DFT results

Q: What does r2SCAN give for neutral Vac(O) in orthorhombic Nb2CuO6?
A: The change in net spin moment caused by a single vacancy is 0.97 μB.

Q: What does r²SCANh give for neutral Vac(O) in W2Bi4TeO15 (C2/c)?
A: The change in net spin moment caused by a single vacancy is 0.00 μB.

Q: What does r2SCAN give for neutral Vac(O) in Mn3Li3O8 (P4_332)?
A: The change in net spin moment caused by a single vacancy is 2 μB.

Task: estimate the r2SCAN result for a neutral N vacancy in Zr8O3N2 (C2/m).
Answer: change in net spin moment caused by a single vacancy 0.00 μB

Q: What does r2SCAN give for neutral Vac(Ho) in IrHoGe (Pnma) (remark: 4f moments left out)?
A: The change in net spin moment caused by a single vacancy is 0.00 μB.

Q: What does r2SCAN give for neutral Vac(N) in Hf5ScLi13N12 (P31m)?
A: The change in net spin moment caused by a single vacancy is 0.00 μB.

Task: estimate the r2SCAN result for neutral Vac(S) in Ca4SiS2 (Cmcm).
Answer: change in net spin moment caused by a single vacancy 0.00 μB

Task: estimate the r2SCAN result for neutral Vac(N) in B5C3N4 (R-3m).
Answer: change in net spin moment caused by a single vacancy 0.00 μB

Q: What does r2SCAN give for neutral Vac(Cu) in GaAu3CuY3CaSi3 (P6_3/mmc)?
A: The change in net spin moment caused by a single vacancy is 0.00 μB.

Q: What does r2SCAN give for neutral Vac(S) in Mo2Na2S3 (P-1)?
A: The change in net spin moment caused by a single vacancy is 0.00 μB.

Task: estimate the r2SCAN result for neutral Vac(Cd) in CdCsAs (P6_3/mmc).
Answer: change in net spin moment caused by a single vacancy 0.00 μB

Q: What does r2SCAN give for neutral Vac(O) in Ta3MnO6 (C2/m)?
A: The change in net spin moment caused by a single vacancy is 0.12 μB.